Simulation summary

SiO2(101) (α-cristobalite, 4.9 single silanols/nm²), band of the bend of OH bonded to Si (mixed with the Si-O stretch of OH bonded to Si; motion of the slab's own bonds; one mode per cell) at the reacting site before the step O-H* + SiH2I2 → O-SiH2I* + HI, cell area 1.6 nm²
functional: DFT-PBEsol
remark: not checked against measurements; rough, from few k-points
per-cell infrared absorption intensity summed over x and y in the surface plane: 110 km/mol